Calculated properties

Within r2SCAN shifted to the HSE06 gap, Na2Al2SnO6 (P-31m, trigonal) is found to have a photon energy at which the direct absorption coefficient reaches 1 μm⁻¹ of 5.82 eV, a calculated offset of the absorption onset above the band gap of 0.15 eV, a photon energy at which the direct absorption coefficient reaches 10 μm⁻¹ of 6.19 eV, a direct-transition absorption coefficient α(589 nm) of 0.00 per μm and a theoretical maximum power conversion efficiency of a 0.5 μm thick solar cell from direct absorption of 0.0 %. Fr2CrF5 (P4/mmm, tetragonal) was studied in r2SCAN+U shifted to the HSE06 gap, where its photon energy at which the direct absorption coefficient reaches 1 μm⁻¹ equals 6.86 eV, its calculated offset of the absorption onset above the band gap equals 1.98 eV, its photon energy at which the direct absorption coefficient reaches 10 μm⁻¹ equals 6.91 eV, its direct-transition absorption coefficient α(589 nm) equals 0.00 per μm and its theoretical maximum power conversion efficiency of a 0.5 μm thick solar cell from direct absorption equals 0.0 %. Within r2SCAN+U shifted to the HSE06 gap, ordered Ba0.5Sr0.5Fe2O4 (Cmc21, orthorhombic) is found to have a photon energy at which the direct absorption coefficient reaches 1 μm⁻¹ of 4.58 eV, a calculated offset of the absorption onset above the band gap of 0.05 eV, a photon energy at which the direct absorption coefficient reaches 10 μm⁻¹ of 4.69 eV, a direct-transition absorption coefficient α(589 nm) of 0.00 per μm and a theoretical maximum power conversion efficiency of a 0.5 μm thick solar cell from direct absorption of 0.0 %. C18H24F12N8NiP2 (P-1, triclinic) was studied in r2SCAN+rVV10 shifted to the HSE06 gap, where its photon energy at which the direct absorption coefficient reaches 1 μm⁻¹ equals 4.28 eV, its calculated offset of the absorption onset above the band gap equals 0.00 eV, its photon energy at which the direct absorption coefficient reaches 10 μm⁻¹ equals 4.49 eV, its direct-transition absorption coefficient α(589 nm) equals 0.00 per μm and its theoretical maximum power conversion efficiency of a 0.5 μm thick solar cell from direct absorption equals 0.0 %. Within r2SCAN+rVV10 shifted to the HSE06 gap, C13H14N2O3S (P-1) is found to have a photon energy at which the direct absorption coefficient reaches 1 μm⁻¹ of 3.34 eV, a calculated offset of the absorption onset above the band gap of 0.01 eV, a photon energy at which the direct absorption coefficient reaches 10 μm⁻¹ of 3.54 eV, a direct-transition absorption coefficient α(589 nm) of 0.00 per μm and a theoretical maximum power conversion efficiency of a 0.5 μm thick solar cell from direct absorption of 2.0 %. Bi2MgSnO6 (P21/c, monoclinic) was studied in r2SCAN shifted to the HSE06 gap, where its photon energy at which the direct absorption coefficient reaches 1 μm⁻¹ equals 4.19 eV, its calculated offset of the absorption onset above the band gap equals 0.16 eV, its photon energy at which the direct absorption coefficient reaches 10 μm⁻¹ equals 4.41 eV, its direct-transition absorption coefficient α(589 nm) equals 0.00 per μm and its theoretical maximum power conversion efficiency of a 0.5 μm thick solar cell from direct absorption equals 0.0 %. gallium tantalate (Pnc2, orthorhombic) was studied in r2SCAN shifted to the HSE06 gap, where its photon energy at which the direct absorption coefficient reaches 1 μm⁻¹ equals 5.31 eV, its calculated offset of the absorption onset above the band gap equals 0.19 eV, its photon energy at which the direct absorption coefficient reaches 10 μm⁻¹ equals 5.57 eV, its direct-transition absorption coefficient α(589 nm) equals 0.00 per μm and its theoretical maximum power conversion efficiency of a 0.5 μm thick solar cell from direct absorption equals 0.0 %. Within r2SCAN+U shifted to the HSE06 gap, NiSn(BO3)2 (R-3, rhombohedral) is found to have a photon energy at which the direct absorption coefficient reaches 1 μm⁻¹ of 5.69 eV, a calculated offset of the absorption onset above the band gap of 0.61 eV, a photon energy at which the direct absorption coefficient reaches 10 μm⁻¹ of 5.93 eV, a direct-transition absorption coefficient α(589 nm) of 0.00 per μm and a theoretical maximum power conversion efficiency of a 0.5 μm thick solar cell from direct absorption of 0.0 %.